Calculated properties

compound & space group & method & B0 [GPa] \\
\hline
nickel digermanide (NiGe2) & Fm-3m & DFT (PBEsol) & 124 \\
Au4Ge4Bi3Sb & P3m1 & DFT (PBEsol) & 66 \\
SrPbMgO2ICl & Cm & DFT (PBEsol) & 29 \\
Zr3W3Ge2Si & P-62m & DFT (PBEsol) & 194 \\
CsCdTlCl6 & P312 & rev-vdW-DF2 & 15 \\
Ca2PdSe & R-3m & DFT (PBEsol) & 49 \\
TaIr7 & Fm-3m & DFT (PBEsol) & 368 \\
Y3CuZn2 & P-3m1 & PET-OMAD-S (machine-learned potential) & 64 \\
Mg2PH & R-3m & vdW-DF & 44 \\
PdAg2Ga & Fmmm & PET-OMat-S (machine-learned potential) & 100 \\
K2CaTiS4 & P2/m & DFT (PBEsol) & 47 \\
Sc3RhIn3Si2 & P-62m & DFT (PBEsol) & 105 \\